DFT results

At the PBEsol on HSE06 geometries level, the complex formed by a substitutional Cl impurity at the C site and a missing C atom in 4H-SiC (4H polytype, charge +2, spin 1/2, on the quasi-cubic site of C and the quasi-cubic site of C, about C1 symmetry, nucleus: Si with 3 C at 1.87 to 1.90 Å and 1 Si at 2.65 Å, with the most spin) shows a local spin population from Voronoi analysis of 0.216 electrons.
At the r2SCAN on HSE06 geometries level, the complex formed by a substitutional Sn impurity at the Si site and a missing O atom in alpha-quartz SiO2 [P3221] (charge -1, spin 1/2, about C1 symmetry, nucleus: Sn with 3 O at 2.02 to 2.04 Å, part of the defect and with the most spin) shows a local spin population from Voronoi analysis of 0.339 electrons.
At the PBEsol on HSE06 geometries level, a Zr interstitial defect in Si (charge +1, spin 3/2, about Td symmetry, nucleus: Zr with 10 Si at 2.52 to 2.81 Å, part of the defect and with the most spin) shows a local spin population from Voronoi analysis of 0.565 electrons.
At the PBEsol on HSE06 geometries level, the complex formed by a substitutional Ti impurity at the Si site and a H interstitial defect in beta-Si3N4 (charge -2, spin 1/2, about Cs symmetry, nucleus: Si with 4 N at 1.63 to 1.76 Å, 3.02 Å from the atom with the most spin, mean of 2 alike) shows a local spin population from Voronoi analysis of 0.013 electrons.
At the DD-PBE0 on HSE06 geometries level, interstitial Au in monoclinic HfO2 [P21/c] (charge 0, spin 1/2, about C1 symmetry, nucleus: Hf with 7 O at 2.03 to 2.29 Å, 4.39 Å from the atom with the most spin) (remark: this charge is never the stable one) shows a local spin population from Voronoi analysis of 0.012 electrons.
At the PBEsol on HSE06 geometries level, a vacancy of Ge next to a vacancy of Si in zinc-blende SiGe [F-43m] (an ordered alloy, charge -3, spin 1/2, about C1 symmetry, nucleus: Si with 3 Ge at 2.41 to 2.51 Å, 4.28 Å from the atom with the most spin) (remark: sensitive to the k-mesh) shows a local spin population from Voronoi analysis of 0.048 electrons.